Calculated properties

1. monoclinic ZrO2 in P21/c, interstitial C, charge +1, spin 1/2, about C1 symmetry, nucleus: Zr with 7 O at 2.07 to 2.37 Å and 1 C at 2.34 Å, 2.34 Å from the atom with the most spin: r2SCAN on HSE06 geometries (remark: this charge is never the stable one; the isotropic part is numerically unsure by about 3 MHz; the isotropic part lacks core polarization; in a test radical the isotropic part was over 25% off the all-electron value) isotropic hyperfine parameter a for zirconium-91 12.3 MHz